First-principles data

monoclinic Sc$_{2}$TiSiO$_{7}$(0 1 0) (Cm) (film 4.3 angstroms in thickness) was studied in PBEsol, where its calculated band-gap energy equals 3.2 eV.
Within PBEsol, Mo replacing Ta (site 1 of 3) in monoclinic Ta$_{3}$NbN$_{4}$O$_{4}$ (Cm) (substituted fraction x = 1/12) (remark: doubtful: differences from other cells or methods may come from unequal k-meshes, smearings or other settings) is found to have a largest local spin magnetic moment μ$_{spin}$ of 0.361 μ_B.